Simulation summary

Compound & Symmetry & Method & Net magnetic moment [μB per atom] & measured \\
\hline
Zr$_{15}$O$_{2}$ & #147 & DFT-PBEsol & 0.00 & - \\
MnCoSn & P63/mmc & DFT-PBE & 1.24 & saturation moment per atom 0.7 μB (Ni2In type) \\
Mg$_{2}$SiO$_{4}$ & #36 & DFT-r2SCAN & 0.00 & - \\
LiAlO2 & Fd-3m & DFT-HSE06 & 0.00 & - \\
UON & #216 & DFT-r2SCAN & 0.33 & - \\
CuFeSeI & #156 & r²SCAN+rVV10 & 0.00 & - \\
ScPdIn & P-62m & DFT-r2SCAN & 0.00 & - \\
cubic perovskite RbGeI$_{3}$ & - & DFT-r2SCAN & 0.00 & - \\
Sc$_{2}$FeRh$_{5}$B$_{2}$ & #127 & DFT-PBE & 0.42 & saturation moment per atom 0.33 μB (ordered Ti3Co5B2 type, maximum measured value) \\
LiCaYF$_{6}$ & #88 & DFT-r2SCAN & 0.00 & - \\
Zr2Nb3Si4 & P41212 & DFT-r2SCAN & 0.00 & - \\
GdLuGe & #62 & DFT-r2SCAN & 2.97 & - \\
IrBO$_{3}$ & #167 & r²SCAN+U & 0.00 & - \\
CuBeAs & #216 & HSEsol & 0.00 & - \\
Rb$_{2}$PbCl$_{6}$ & #225 & r²SCAN+rVV10 & 0.00 & - \\
LuCo$_{3}$B$_{2}$ & #191 & DFT-PBE & 0.00 & - \\